Calculated properties

PET-OMat-S (machine-learned potential) run on ZrTiGe2Si2 (F222, no. 22) finished: volume = 16.4 Å³ per atom
GFN1-xTB (tight binding) run on Pt2SeS3, two-dimensional crystal (remark: doubtful: the cell and its end members may not have kept one structure) finished: energy of mixing from PtS2 and PtSe2 as such sheets = -2.764 meV/atom
HSE run on HfTiS4, neutral point defect V(Ti) in a sheet, 36-atom host supercell finished: net spin moment of the cell = 2 μB, largest spin moment on one atom = 0.328 μB
r²SCAN run on TaAsO (P2_1/c, no. 14), (0 1 0)-oriented surface, 11.3 Å thick layer finished: surface energy = 0.88 J/m²
GGA-PBEsol run on LaY2TaO7 (Cmcm) finished: formation energy = -3.53 eV per atom
GGA-PBE run on omega-Ti, (11-20)-oriented surface, 4.5 Å thick layer finished: density of states within about 0.2 eV of the Fermi level = 2.245 states/eV per atom
r2SCAN+D3(BJ) run on Ga2SeS (R3m) finished: calculated band gap = 1.52 eV
r²SCAN run on ZnO (P42/mnm), (110) surface, 17.6 Å film finished: surface energy = 1.13 J/m²